| compound | space group | system | theory | remark | result |
|---|---|---|---|---|---|
| gallium(III) phosphide | F-43m | γ-line for a rigid shift of 1/2[1-10] on the (111) plane, in the shuffle set | r2SCAN | not checked against measurements | unstable stacking fault energy γ$_{usf}$ with relaxation only normal to the slip plane 1587 mJ/m²; normalized displacement at the GSFE curve maximum, with atoms relaxed only normal to the fault plane 0.5; maximum restoring stress, relaxation along the plane normal only 13.79 GPa |
| ruthenium aluminide | Pm-3m | slip on (110) with slip vector [001], under 3% compressive strain along the plane's normal, counting the work against that constant stress | PBEsol on r2SCAN geometries | not checked against measurements | unstable stacking fault energy γ$_{usf}$ with relaxation only normal to the slip plane 1589 mJ/m² |
| ruthenium metal | P6$_3$/mmc | γ-line for a rigid shift of 1/3[-12-10] on the (10-10) plane, under 3% compressive strain along the plane's normal, counting the work against that constant stress | RPBE on r2SCAN geometries | not checked against measurements | unstable stacking-fault energy, also relaxed sideways 1400 mJ/m² |
| zinc(II) selenide | F-43m | γ-line for a rigid shift of 1/2[1-10] on the (111) plane, in the shuffle set | PBEsol on r2SCAN geometries | not checked against measurements | unstable stacking fault energy γ$_{usf}$ with relaxation only normal to the slip plane 807 mJ/m² |
| cadmium sulphide | P6$_3$mc | γ-line for a rigid shift of 1/3[-12-10] on the (10-10) plane, between atomic planes 2.35 Å apart, under 2% tensile biaxial strain in the plane | r2SCAN | not checked against measurements | unstable stacking-fault energy, also relaxed sideways 610 mJ/m²; fractional slip displacement at the energy maximum, with lateral as well as normal relaxation 0.5 |
| Nb | Im-3m | slip by [001] on (110) | RPBE on r2SCAN geometries | not checked against measurements | unstable stacking fault energy γ$_{usf}$ with relaxation only normal to the slip plane 1317 mJ/m² |
| magnesium metal | P6$_3$/mmc | γ-line for a rigid shift of 1/3[-1-123] on the (11-22) plane | LDA on r2SCAN geometries | not checked against measurements | unstable stacking fault energy γ$_{usf}$ with relaxation only normal to the slip plane 544 mJ/m² |
| SnCo | P6/mmm | slip on (01-10) with slip vector [0001], between atomic planes 1.51 Å apart | RPBE on r2SCAN geometries | not checked against measurements | unstable stacking fault energy γ$_{usf}$ with relaxation only normal to the slip plane 1499 mJ/m² |
| zinc telluride | F-43m | γ-line for a rigid shift of 1/2[1-10] on the (111) plane, in the glide set | LDA on r2SCAN geometries | not checked against measurements | unstable stacking fault energy γ$_{usf}$ with relaxation only normal to the slip plane 2214 mJ/m² |
| metallic lead | Fm-3m | γ-line for a rigid shift of 1/2[110] on the (001) plane | LDA on r2SCAN geometries | not checked against measurements | unstable stacking fault energy γ$_{usf}$ with relaxation only normal to the slip plane 203 mJ/m² |
| nickel disilicide | Fm-3m | γ-line for a rigid shift of 1/2[110] on the (001) plane, between atomic planes 1.35 Å apart | RPBE on r2SCAN geometries | not checked against measurements | unstable stacking fault energy γ$_{usf}$ with relaxation only normal to the slip plane 1650 mJ/m² |
| aluminium phosphide | F-43m | γ-line for a rigid shift of 1/6[11-2] on the (111) plane, in the glide set, beside an intrinsic fault, as in twinning | HSE06 on r2SCAN geometries | not checked against measurements | γ$_{us}$ (normal relaxation only, referenced to perfect crystal) 1490 mJ/m²; generalized stacking fault energy (GSFE) at the end of the slip path, referenced to the perfect crystal, relaxed only normal to the fault plane 14.8 mJ/m² |